First-principles data

crystal & symmetry & system & functional & remark & result \\
\hline
monoclinic zirconia & - & Ca at the Zr position (Ca$_\text{Zr}$), charge -1, spin 1/2, about C1 symmetry, nucleus: O with 3 Zr at 2.05 to 2.22 Å, 2.68 Å from the atom with the most spin & r2SCAN on HSE06 geometries & this charge is never the stable one & e²qQ/h for ¹⁷O -1.68 MHz; site spin magnetisation (Voronoi-cell integration) 0.075 electrons \\
alpha-Al2O3 & R-3c & Ge on Al's site next to Si on Al's site, charge +1, spin 1/2, about C1 symmetry, nucleus: Ge with 5 O at 1.87 to 2.14 Å, part of the defect and with the most spin & HSE06 & this charge is never the stable one; the isotropic part lacks core polarization & ⁷³Ge principal hyperfine coupling constant of smallest magnitude -1571 MHz; germanium-73 hyperfine tensor eigenvalue with the middle absolute value -1571 MHz; ⁷³Ge principal hyperfine coupling constant (largest in magnitude) -1580 MHz \\
β-silicon carbide & - & C-C pair (C$_\text{Si}$–C$_\text{Si}$), 3C polytype, charge +1, Cs symmetry, local vibrational mode: the 3rd highest of 5, mostly of atoms other than the defect's C and C, in a phonon gap & r2SCAN & its lab check passed, but had no case like this & Δω$_{harm}$ (¹²C→¹³C at both defect C atoms) -1.1 cm⁻¹ \\
bare AlN(10-10) & - & ordered monolayer of the thiol C10H5F17S (R-SH → RS* + H*, R = 1H,1H,2H,2H-perfluorodecyl, H* on a surface anion), 3.24 molecules per nm², 1 per cell & r2SCAN+rVV10 on rev-vdW-DF2 geometries & this kind of calculation missed its lab check; such changes were mostly too negative & coating-induced work function change Δφ from the vacuum level shift under flat-band conditions 0.68 eV \\
reaction Cu(cyclo[CCHCHCHCH])* → Cu* + cyclo[CCHCHCHCH]* on Al/Cu-terminated θ-CuAl2(101) & - & - & harmonic transition-state theory on optB88-vdW//rev-vdW-DF2 & the same calculation in rev-vdW-DF2 missed its lab check on barriers & lg(k$_{fwd}$/s⁻¹) at 200 °C 7.2; lg(k$_{fwd}$/s⁻¹) at 300 °C 8.2; lg(k$_{fwd}$/s⁻¹) at 400 °C 8.9; log10 of the reverse rate constant in s⁻¹ at 300 °C, per site at unit coverages 6.7 \\
rocksalt-structured Al$_{0.67}$Sc$_{0.33}$N with 2.08% of its cation sites taken by Ca and 2.08% by Si & - & σ = 0, single SQS configuration, Al$_{30}$Sc$_{16}$SiCaN$_{48}$ & r2SCAN & not checked against measurements & a-axis lattice parameter 4.234 Å \\
indium zinc oxide (amorphous, 5 In per 1 Zn) & - & In atom (bonded to 5 O and 1 H; to 6 O without the defect; 2.00 Å from the defect) at an O vacancy with one H 2.8 Å away (charge -1; as H on metal; the missing O was bonded to 2 In and 1 Zn; the metals nearest to the vacant site are In at 1.8 Å, Zn at 1.9 Å, In at 2.5 Å, Zn at 2.7 Å and In at 3.6 Å) & LAK on r2SCAN geometries & such values missed their lab check, which had only other elements; a learned potential made the glass; it may ionize in a larger cell; metals trap two of the electrons, and in HSE06 such forms are almost never as stable as charge +1; the sign means little, as η is near 1 & ¹¹⁵In NQCC (C_Q) -94 MHz \\
monoclinic hafnium oxide & P2$_{1}$/c & W-vacancy pair (W$_\text{Hf}$–Vac$_\text{O}$), charge +1, spin 1/2, on the O site with 4 Hf at a mean 2.20 Å, about C1 symmetry, nucleus: Hf with 6 O at 2.00 to 2.23 Å, 3.48 Å from the atom with the most spin & r2SCAN on HSE06 geometries & - & site spin magnetisation (Voronoi-cell integration) -0.008 electrons \\
Ga$_{2}$O$_{3}$ with an amorphous structure & - & O atom (of a hydroxyl; neighbours Ga at 1.91 Å (which has 4 O), Ga at 2.05 Å (6 O), Ga at 2.30 Å (6 O); H at 0.976 Å; 0.98 Å from the defect) at interstitial H (charge +1; as a hydroxyl; nearest metals Ga at 2.3 Å, Ga at 2.4 Å, Ga at 2.7 Å, Ga at 2.7 Å and Ga at 3.0 Å) & r2SCAN with a full core hole & such values missed their lab check; a learned potential made the glass & chemical shift of the O K absorption edge onset vs. the same atom with the defect absent 1.70 eV; shift in the center of gravity of the O K-edge absorption relative to the same atom without the defect 0.50 eV \\
oxygen vacancy in amorphous In–Al–Zn–O (In:Al:Zn = 3:1:2) & - & averaged over sites & r2SCAN + transition-state theory & a learned potential made the glass; not checked against measurements; leaves out hops that are too fast for the theory, which lowers the mean & log10(k/s⁻¹) for the lowest-barrier vacancy jump at 400 °C, q = +2 8.3 \\
solid Cr(C6H7N)(CO)3 (C6H7N has SMILES Nc1ccccc1) & - & molecular solid, P$\bar{1}$, 2 f.u. per primitive cell & rev-vdW-DF2 & this method missed its lab check on differences between like compounds; melting and decomposition are ignored; this method overstates metal-organics' vapor pressures, on average over tenfold; this functional's sublimation energies depend on the pseudopotentials & log10 of the 25 °C saturation vapor pressure in Pa -4.6; log10 of the 125 °C saturation vapor pressure in Pa 0.6; log10 of the 175 °C saturation vapor pressure in Pa 2.3; log10 of the 225 °C saturation vapor pressure in Pa 3.6; T$_{sub}$ at a vapor pressure of 1 Torr 444 K \\
SiGe (F-43m) at a substitutional V doping level of 7.3×10²⁰ cm⁻³ (Si-site dopant fraction x = 3.12%) & - & long-range-ordered alloy, regularly spaced neutral dopants, constrained to the pristine r2SCAN cell, no SO coupling & HSE06 on r2SCAN geometries & not checked against measurements & L-valley energy relative to the conduction band minimum in the undoped host 0.427 eV; doping-induced shift of the L valley relative to the conduction band edge 0.017 eV \\
Mn at the Σ3 (112)[1-10] symmetric tilt grain boundary in fcc Ir & - & substituting for Ir, 1.38 solute atoms per nm² & r2SCAN & - & closest Mn-Ir approach 2.67 Å; Bader charge of the Mn solute 1.01 e; expansion normal to the boundary relative to the clean boundary -0.01 Å; manganese solute magnetic moment 3.45 μ_B \\
precursor complex for gas-phase protolysis, Hf(N(CH$_{3}$)$_{2}$)4 + CH$_{3}$OH → Hf(N(CH$_{3}$)$_{2}$)3(CH$_{3}$O) + HN(CH$_{3}$)$_{2}$ & - & multiplicity = 1 & PBE0-D3(BJ)//ωB97X-D3(BJ) & not checked against measurements & H − H(separated reactants) at 298 K -39.4 kJ/mol \\
transition state of the gas-phase ligand exchange MoCp2Cl2 + AlH3 → MoHCpCl2 + AlH2Cp & - & step 2 of the 2-step singlet mechanism & ωB97X-D3(BJ) & - & imaginary frequency magnitude 50 cm⁻¹; Mo–Al bond length (additional bond between the reactants) 2.63 Å; Mo-Al MBO (additional reactant–reactant bond) 0.55; Mo–H bond length (additional bond between the reactants) 1.78 Å; Mo-H MBO (additional reactant–reactant bond) 0.48; Hirshfeld partial charge summed over the first reactant's atoms -0.09 e \\
gallium zinc oxide (amorphous, 1 Ga per 2 Zn) & - & Ga atom (bonded to 4 O; 2.46 Å from the defect) at interstitial H (charge +1; as a hydroxyl; nearest metals Zn at 2.2 Å, Ga at 2.5 Å, Zn at 2.5 Å, Zn at 2.9 Å and Ga at 3.0 Å) & HSE06 on r2SCAN geometries & such values missed their lab check; a learned potential made the glass; the sign means little, as η is near 1 & ⁷¹Ga NMR quadrupolar coupling parameter C_Q -15.8 MHz \\